Computed values

SiGe (R3m) (+1% biaxial strain parallel to (112̄0)) was studied in r²SCAN, where its average electron effective mass equals 0.28 mₑ.

SnPb₂SeTe₂ (P3m1) was studied in r2SCAN+rVV10, where its average electron effective mass equals 0.14 mₑ.